Computed values

1. PtS2Y4 [#63], (001)-oriented surface, terminated by half a plane of YPt, with Y beneath: DFT-r2SCAN work function φ 3.33 eV